Simulation summary

When YInS3 [R-3, no. 148] is calculated with DFT-r2SCAN, the elastic tensor component C15 is 10.0 GPa.